{"formula": "SrSiAs2", "sg": "I-42d", "xc": "DFT-PBEsol", "wavenumber of the lowest-lying optical phonon at the Brillouin zone centre (negative if imaginary) [cm^-1]": 68.25}
{"formula": "NiRh2Zn3", "sg": "P4/mmm", "case": "on the lattice of NiAu2Zn3", "xc": "DFT (r2SCAN)", "near-Fermi-level density of states (DOS, window half-width ≈ 0.2 eV) [states/eV per atom]": 0.539, "intraband plasma frequency ω_p (E ∥ c) [eV]": 4.357, "directionally averaged resistivity–mean free path product [10⁻¹⁶ Ω m²]": 11.58, "in-plane ρλ product [10⁻¹⁶ Ω m²]": 10.40, "ρλ product along [001] [10⁻¹⁶ Ω m²]": 14.98}
{"formula": "AlGa2NAs2", "sg": "I-4m2", "xc": "SOGGA11", "wavenumber of the lowest-lying optical phonon at the Brillouin zone centre (negative if imaginary) [cm^-1]": 49.56}
{"formula": "InMg3Pt2", "sg": "Pn-3m", "xc": "DFT (r2SCAN)", "remark": "doubtful", "near-Fermi-level density of states (DOS, window half-width ≈ 0.4 eV) [states/eV per atom]": 0.376, "alloy formation enthalpy from the Fm-3m parent compounds PtIn2 and PtMg2 [meV/atom]": -23.14}